Simulation summary

interstitial H at the coincidence interface of C54 TiSi2(001) with two sheets of graphene, one solute atom per 0.59 nm², matched at 1:4 surface cells, rotated by 0.1°, graphene strained by -2.8% and -3.4%, with a the shortest axis and c the longest by r2SCAN+rVV10 (remark: not checked against measurements; an idealized interface, with no sites tried inside the graphene) => free-surface segregation energy from an interstitial site in bulk TiSi2 (negative if bound) (solute on the TiSi2 fracture surface) -0.90 eV
Pt(CH2CHCH2)2 + Al(CH3)3 → Pt(CH2CHCH2)(CH3) + Al(CH2CHCH2)(CH3)2 (gas-phase ligand exchange) by ωB97M-V//ωB97X-D3(BJ) (remark: not checked against measurements) => reaction enthalpy at 298 K 118.4 kJ/mol, Gibbs energy of reaction at 100 °C and 1 bar 104.9 kJ/mol, Gibbs energy of reaction at 200 °C and 1 bar 100.9 kJ/mol, Gibbs energy of reaction at 300 °C and 1 bar 96.8 kJ/mol, Gibbs energy of reaction at 400 °C and 1 bar 92.6 kJ/mol
Au (space group Fm-3m), Rh_Au at the ISF on the (111) plane by DFT-r2SCAN => Bader charge of Rh (on the site nearest the fault plane) 0.14 e, distance from Rh to its nearest atom (on the site nearest the fault plane) 2.879 Å, Bader charge of Rh (far from the fault) 0.14 e, distance from Rh to its nearest atom (far from the fault) 2.874 Å, relaxation volume (far from the fault) -4.2 Å³
wurtzite Al0.67Sc0.33N with La on 2.08% of the cation sites, stress-free, one quasi-random Al31Sc16LaN48 cell by DFT-r2SCAN => static permittivity perpendicular to c (at fixed strain) 9.95, static permittivity along c (at fixed strain) 13.63
amorphous Al2O3 with 7.2 OH per nm², reaction Ru(cymene)(chd) → Ru(cymene)* + chd (Ru(cymene)(chd) = (1,3-cyclohexadiene)(p-cymene)ruthenium), 1.11 nm² cell by ωB97M-V//r2SCAN+rVV10 (remark: r2SCAN+rVV10 missed its lab check on barriers; a lower path may exist; crowded by its periodic images; includes a surface proton's move; one patch of a glass that a learned potential made; the products lie above the transition state; the saddle may be that of another motion; the slab has a lower form) => activation barrier (from the adsorbed state) 1.59 eV
pristine RuAl(110), C atom (bonded to 3 H and Al; one of 2 alike) of intact adsorbed AlHMe2, adsorbed at a surface density of 1.00 × 10¹⁴ per cm² by r2SCAN ΔSCF on r2SCAN+rVV10 geometries (remark: its lab check passed, but had no case like this; partly dissociated, with a bond stretched by over 18%; at best metastable, as a reacted form is lower) => core-level C 1s binding energy (from the Fermi level, calibrated to one measured line) 282.56 eV
the gas-phase dissociative ionization e⁻ + BCl2(OSiH3) → BCl(OSiH3)⁺ + Cl + 2 e⁻ by CCSD(T)//ωB97X-D3(BJ) (remark: not checked against measurements) => thermochemical threshold energy at 0 K 11.50 eV
reactant complex of the gas-phase reaction HfCpCl3 + Si(NH2)4 → Hf(NHSi(NH2)3)Cl3 + CpH, singlet; second reactant: a molecular model of an amino group; surface modeled: silicon nitride by PW6B95-D3(BJ)//ωB97X-D3(BJ) (remark: not checked against measurements) => enthalpy at 298 K relative to the separated reactants -132.5 kJ/mol